Calculated properties

Calculations on SiO2 [P41212] (α-cristobalite structure, in tension along [100], other stresses relaxed) with RPBE yield a Cauchy stress at 20% tensile strain of 24.8 GPa, a Cauchy stress at 22.5% tensile strain of 28.3 GPa, a Cauchy stress at 25% tensile strain of 31.7 GPa, a Cauchy stress at 27.5% tensile strain of 35.0 GPa, a Cauchy stress at 30% tensile strain of 37.9 GPa and a Cauchy stress at 32.5% tensile strain of 40.5 GPa.
With r²SCAN, we obtain for layered hexagonal (held flat) AlN with Ca on 16.7% of the cation sites and Hf on 16.7% of the cation sites (clamped to the wurtzite phase's (0001) plane at -1% biaxial strain, one quasi-random Al32Ca8Hf8N48 cell) (remark: not checked against measurements) a relative energy with respect to the wurtzite film of 380.8 meV per formula unit.
Calculations on the reaction Si-O + H2S → Si-SH + H-O of one molecule with one Si-O bond in porous organosilicate glass (SiCOH) with two methyl groups to three Si (modelled as Si27C18O45H54) (at one 1.63 Å bond picked for a low transition state, with the attacked Si bonded to 3 O and 1 C, and the leaving O to 2 Si at an angle of 144° to the bond) with r2SCAN on r2SCAN+rVV10 geometries (remark: the same calculation in r2SCAN+rVV10 missed its lab check on reaction energies; the glass is a bond-switching model) yield an energy of the product minus that of the free molecule plus the empty glass of 0.48 eV.
Calculations on a Ni atom occupying a Ti lattice site in rutile (titanium dioxide) (charge +2, spin 1, about Cs symmetry, nucleus: O with 1 Ni at 1.87 Å and 2 Ti at 1.92 to 2.09 Å, 2.62 Å from the atom with the most spin) with HSE06 (remark: a lower, rearranged state exists; the ground state is unsure) yield an isotropic ¹⁷O hyperfine constant A$_{iso}$ of -5.78 MHz, a ¹⁷O anisotropic HFCC A$_{aniso}$ (A∥ = A$_{iso}$ + 2A_aniso) of -2.39 MHz, a ¹⁷O C$_Q$ of -7.77 MHz, an EFG asymmetry parameter η of 0.32, a spin-up minus spin-down electron count in the atom's Voronoi cell of 0.044 electrons and a local s-channel spin population (PAW-sphere projection) of 0.002 electrons.